Simulation summary

DFT (r2SCAN) gives a lead atom occupying a zinc lattice site ($\mathrm{Pb_{Zn}}$) in ZnSe (zinc selenide) (net spin 1 μB at charge +1 and 0 μB at charge 0) (remark: such values missed their lab check) a relaxation energy (charge +1, from the geometry of charge 0) of 0.26 eV, a Huang Rhys factor (charge +1, from the geometry of charge 0) of 12, an effective phonon energy (charge +1, along the +1/0 configuration coordinate) of 19 meV, a relaxation energy (charge 0, from the geometry of charge +1) of 0.29 eV, a Huang Rhys factor (charge 0, from the geometry of charge +1) of 13 and an effective phonon energy (charge 0, along the +1/0 configuration coordinate) of 20 meV.